Simulation summary

Formula & System & Method & Remark & Result \\
\hline
gas-phase reaction SiMe3Cl + NH3 → SiMe2Cl(NH2) + CH4 & - & ωB97M(2)//PBE0-D3(BJ) & not checked against measurements; the barrier from the reactants' complex may be much higher & ΔH^‡ at 298 K for one step, referenced to isolated reactants 233.2 kJ/mol \\
gas-phase reaction Al(N(CH3)2)2(iPr-amd) → AlH(N(CH3)2)(iPr-amd) + CH3NCH2 & iPr-amd: N,N'-diisopropylacetamidinate & CCSD(T)//PBE0-D3(BJ) & the same calculation in ωB97M-V missed its lab check on main-group barriers & enthalpy barrier at 298 K for one step 218.5 kJ/mol \\
the gas-phase reaction Al(N(CH3)2)2F → AlH(N(CH3)2)F + CH3NCH2 & - & r²SCAN-D4//PBE0-D3(BJ) & the same calculation in ωB97M-V missed its lab check on main-group barriers; the saddle lies below the separated products & enthalpy barrier at 298 K for one step 157.6 kJ/mol \\
the gas-phase oxygen transfer Ir(C2H4)Cp + N2O → IrO(C2H4)Cp + N2 & - & PW6B95-D3(BJ)//ωB97X-D3(BJ) & the same calculation in ωB97M-V missed its lab check on activation energies; spin-contaminated & activation enthalpy ΔH‡ at 298 K for the singlet pathway from isolated reactants 33.5 kJ/mol \\
gas-phase abstraction Ru(PhEt)(chd) + CH3 → Ru(cyclo[C(CHCH3)CHCHCHCHCH])(chd) + CH4 & PhEt: ethylbenzene, chd: 1,3-cyclohexadiene & PW6B95-D3(BJ)//ωB97X-D3(BJ) & the same calculation in ωB97M-V missed its lab check on activation energies & enthalpy of the doublet transition state relative to the separated reactants at 298 K 27.8 kJ/mol \\
gas-phase silylation reaction MoOCl$_{3}$ + SiH$_{4}$ → MoO(SiH$_{3}$)Cl$_{2}$ + HCl & - & r²SCAN-D4//ωB97X-D3(BJ) & not checked against measurements & enthalpy of the doublet transition state relative to the separated reactants at 298 K 96.0 kJ/mol \\
the gas-phase reaction SiCl3(CH2CH2CH3) + Si(OSiH3)3 → SiCl2(CH2CH2CH3) + SiCl(OSiH3)3 & second reactant: a molecular model of an E′ centre, which is a threefold Si with an unpaired electron; surface modeled: silica & r²SCAN-D4//ωB97X-D3(BJ) & not checked against measurements & enthalpy of the doublet transition state relative to the separated reactants at 298 K 39.6 kJ/mol \\
gas-phase reaction SiMe3(NEt2) + NH3 → SiMe2(NH2)(NEt2) + CH4 & - & PBE0-D3(BJ) & not checked against measurements; the barrier from the reactants' complex may be much higher & ΔH^‡ at 298 K for one step, referenced to isolated reactants 203.6 kJ/mol; activation entropy at 298 K and 1 bar for a single step, relative to separated reactants -163 J/(mol K) \\